DFT results

Au2WO4 (space group P-1); r²SCAN; bulk modulus 58 GPa